formula	system	theory	remark	formation energy relative to CH4(g), H2O(g) and H2(g) [eV]
HCO adsorbed on Rh(211) precovered with hexafluoroacetylacetonate at 1.7 per nm²	1.78 nm² cell, hfac: hexafluoroacetylacetonate	rev-vdW-DF2	this method missed its lab check on clean surfaces; the layer has a lower arrangement that the search missed; the search may have missed a lower arrangement of the layer	0.95
HCO adsorbed on Mo(110) precovered with 1.7 C6H6 per nm²	1.75 nm² cell	rev-vdW-DF2	this method missed its lab check on clean surfaces	0.17